First-principles data

## InBP2, (11-20)-oriented film, about 7 Å thick (on the ordered crystal's own axes), with As for the outermost P
DFT (PBEsol) results
ionisation energy: 4.94 eV

## CuPt-ordered InP0.5As0.5, (11-20) slab, 4.2 Å film
DFT-LDA results
ionisation energy: 5.41 eV